DFT results

LaIr2 on BeTe(110) was studied in r2SCAN, where its interface energy equals -0.19 J/m^2.